{"compound": "A15 Nb3Sn", "system": "vanadium atom occupying a Sn lattice site, on 1 of 8 sublattice sites", "method": "HSE06", "substitution energy [eV]": 0.69}
{"compound": "Ca2Zn7Al", "space_group": "P-4m2, tetragonal", "system": "Ta atom occupying a Ca lattice site, on 1 of 8 sublattice sites", "method": "SCAN+rVV10", "remark": "doubtful: it includes the strain energy of another functional's geometry", "substitution energy [eV]": 2.68}
{"compound": "SrAgO2", "space_group": "C2/m", "system": "Au substituting for Ag (10-fold site), 1 in 6", "method": "r²SCAN", "substitution energy [eV]": 0.07}
{"compound": "stannite Cu2HgGeS4", "space_group": "I-42m", "system": "Mn substituting for Cu, 1 in 8", "method": "PET-OMat-S (machine-learned potential)", "substitution energy [eV]": -0.01}
{"compound": "YCuSe2", "space_group": "P21/c", "system": "Hf substituting for Y, 1 in 8", "method": "r²SCAN", "substitution energy [eV]": 3.01}
{"compound": "Al2CS", "space_group": "P-4m2, tetragonal", "system": "Ge atom occupying a C lattice site, on 1 of 8 sublattice sites", "method": "LDA", "remark": "doubtful: it includes the strain energy of another functional's geometry", "substitution energy [eV]": 1.05}
{"compound": "MgFeBi2O6", "space_group": "R3, rhombohedral", "system": "Sn atom occupying a Bi lattice site (site 2 of 2), on 1 of 8 sublattice sites", "method": "r²SCAN+rVV10", "remark": "doubtful: it includes the strain energy of another functional's geometry", "substitution energy [eV]": -1.83}
{"compound": "rock-salt NbC", "space_group": "Fm-3m", "system": "Ba substituting for Nb, 1 in 16", "method": "LDA", "remark": "doubtful: it includes the strain energy of another functional's geometry", "substitution energy [eV]": 8.49}
{"compound": "Pd2Ge", "space_group": "P31m, trigonal", "system": "Mn atom occupying a Ge lattice site (site 1 of 2), on 1 of 9 sublattice sites", "method": "MACE-MPA-0 (machine-learned potential)", "substitution energy [eV]": 1.53}
{"compound": "Ge2BiSb3Te8", "space_group": "Cm, monoclinic", "system": "Sn atom occupying a Sb lattice site (site 2 of 3), on 1 of 9 sublattice sites", "method": "N12", "remark": "doubtful: it includes the strain energy of another functional's geometry", "substitution energy [eV]": -0.19}
{"compound": "Y2IrPt3Al4", "space_group": "P-4m2", "system": "In substituting for Al (site 1 of 3), 1 in 16", "method": "PBEsol", "substitution energy [eV]": 1.02}
{"compound": "cubic CdO2", "space_group": "Pa-3, cubic", "system": "F atom occupying an O lattice site, on 1 of 16 sublattice sites", "method": "HSE06", "remark": "doubtful: it includes the strain energy of another functional's geometry", "substitution energy [eV]": -0.75}
{"compound": "InBiTe2", "space_group": "R3m, rhombohedral", "system": "Cd atom occupying an In lattice site, on 1 of 7 sublattice sites", "method": "r²SCAN", "substitution energy [eV]": 0.57}
{"compound": "Rb2Sb2SSe3", "space_group": "P1, triclinic", "system": "Br atom occupying a Se lattice site (site 2 of 3), on 1 of 12 sublattice sites", "method": "HSE06", "substitution energy [eV]": -0.18}
{"compound": "Sc4RhNi2Zn", "space_group": "R-3m, rhombohedral", "system": "Ru atom occupying a Rh lattice site, on 1 of 4 sublattice sites", "method": "r²SCAN", "substitution energy [eV]": 0.69}
{"compound": "Pb2CdSeTe2", "space_group": "P-3m1, trigonal", "system": "Sb atom occupying a Te lattice site, on 1 of 8 sublattice sites", "method": "optB88-vdW", "remark": "doubtful: it includes the strain energy of another functional's geometry", "substitution energy [eV]": 1.43}
{"compound": "ordered Mg1.5Zn1.5La", "space_group": "R3m, rhombohedral", "system": "Ni atom occupying a Zn lattice site (site 1 of 3), on 1 of 12 sublattice sites", "method": "r²SCAN", "remark": "doubtful", "substitution energy [eV]": 0.52}
{"compound": "NiCu2O4", "space_group": "Fddd", "system": "Pd substituting for Ni, 1 in 4", "method": "r²SCAN", "substitution energy [eV]": 2.32}
{"compound": "Sr2Pd4InAs3", "space_group": "C222, orthorhombic", "system": "Na atom occupying a Sr lattice site, on 1 of 6 sublattice sites", "method": "SevenNet-l3i5 (machine-learned potential)", "substitution energy [eV]": 1.56}
{"compound": "Ge7S2Se3Te2", "space_group": "Cm, monoclinic", "system": "Bi atom occupying a Te lattice site (site 2 of 2), on 1 of 6 sublattice sites", "method": "HSE06", "substitution energy [eV]": 1.03}
{"compound": "2H-WTe2", "space_group": "P63/mmc", "system": "Na substituting for W, 1 in 8", "method": "HSE06", "remark": "doubtful: it includes the strain energy of another functional's geometry", "substitution energy [eV]": 2.43}
{"compound": "orthorhombic SiSe2", "space_group": "Ibam", "system": "Be substituting for Si, 1 in 12", "method": "rVV10", "substitution energy [eV]": 1.25}
{"compound": "Heusler NbRu2Al", "system": "Ge atom occupying an Al lattice site, on 1 of 8 sublattice sites", "method": "r²SCAN-L", "remark": "doubtful: it includes the strain energy of another functional's geometry", "substitution energy [eV]": 1.30}
{"compound": "anti-ThCr2Si2-type La2BiO2", "system": "Sc atom occupying a Bi lattice site, on 1 of 5 sublattice sites", "method": "r²SCAN", "substitution energy [eV]": 2.26}